Simulation summary

## SiO/Mo₃Si(110) (Si-terminated)
rev-vdW-DF2 results
remark: this method missed its lab check
adsorption energy E_ads (negative = bound): -2.70 eV
formation energy (gas-phase references: H₂O, SiH₄, H₂): -1.39 eV

## clean Mo(110), reaction MoCl5 → MoCl4* + Cl* at a full inhibitor layer of pyridine (bound by pyridine → C5H4N* + ½ H2; 4.6 per nm²), less one molecule per cell,, cell footprint 1.54 nm², gas pressure set to 10 Pa
transition-state theory on rev-vdW-DF2//r²SCAN+rVV10 results
remark: not checked against measurements; an upper limit; the adsorbed precursor is ionized, so this holds only at about one per cell; with estimated vibrations
log10 of the net rate per site in s⁻¹ at 250 °C, ignoring competing reactions: 4.1
log10 of the net rate per site in s⁻¹ at 400 °C, ignoring competing reactions: 3.9
log10 of the net rate per site in s⁻¹ at 550 °C, ignoring competing reactions: 1.1

## H-precovered GaN(0001), reaction site excepted, reaction Al(CH3)3(g) + NH2* → NH(Al(CH3)2)* + CH4(g) (exchange with a surface group; the two bonds swap partners) at a surface Ga atom, fractional H surface coverage 0.75, Ga-H at a neighbouring site, slab supercell with 1.05 nm² surface area per side
r²SCAN+rVV10 results
remark: other bonds change too; the surface rearranged as it relaxed
zero-point correction to the activation barrier, from the start of the path: -0.13 eV
ΔZPE of the transition state relative to the separated reactants: -0.03 eV
zero-point vibrational contribution to the energy of reaction, from isolated reactants to isolated products: 0.00 eV

## amorphous In-Ga-Zn oxide (In:Ga:Zn = 10:1:1), O atom (bonded to 2 In and 1 Ga; 3.19 Å from the defect) at an O vacancy (charge 0; the missing O was bonded to 3 In; nearest metals In at 1.4 Å, In at 2.1 Å, In at 2.2 Å, In at 3.2 Å and In at 3.6 Å)
r2SCAN meta-GGA results
remark: such values missed their lab check; a learned potential made the glass
oxygen-17 quadrupolar coupling C_Q: 4.62 MHz
EFG asymmetry parameter η: 0.50

## interstitial O₂ in a-InGaZnO with In:Ga:Zn = 5:1:3, cavity-adjacent position occupied in the 0 charge state by spin-triplet O₂, both O atoms uncoordinated by metal, ε_F at the CBM, chemical potential taken from O₂ gas
HSE06 (relaxed in HSE06) results
remark: a learned potential made the glass; not checked against measurements, and a related check on crystals missed; without dispersion; one site in one model; includes a lasting rearrangement of the glass
E^f (q = -2): 0.45 eV

## 3C-SiC (F-43m), Cu on Si's site
HSE06 hybrid DFT results
remark: less sure for a partly filled d or f shell; this method missed its lab check
transition level ε(+/0) measured from the VBM: 0.19 eV
transition level ε(+/0) measured down from the CBM: 2.04 eV
transition level ε(0/-) measured from the VBM: 1.37 eV
transition level ε(0/-) measured down from the CBM: 0.85 eV

## amorphous Ta₂O₅ film surface with an areal OH density of 4.7/nm², reaction O-H* + HfCl4 → O-HfCl3* + HCl at a full inhibitor layer of bis(dimethylamino)dimethylsilane (bound by SiMe2(NMe2)2 + H* → SiC4H12N* + C2H7N; 3.1 per nm²), simulation cell cross-section 1.27 nm²
r²SCAN+rVV10 results
remark: not checked against measurements; an unconfirmed saddle; one patch of a glass that a learned potential made; the slab has a lower form
apparent barrier (transition state vs. separated reactants): 0.79 eV
transition-state energy relative to the adsorbed state: 1.22 eV
shift of the transition-state energy by the inhibitor, inhibited less uninhibited surface, each at its best site: 2.17 eV

## clean Ir(111) surface after uptake of 5.2 I atoms/nm², 0.76 nm^2 surface supercell
r²SCAN+rVV10 results
remark: from a provisional projection
mean I–Ir pair ICOHP at the fcc adsorption site (added I coordinated by 3 Ir): -1.65 eV
ICOBI_avg(I–Ir) for fcc-hollow I adatoms each bound to 3 Ir: 0.29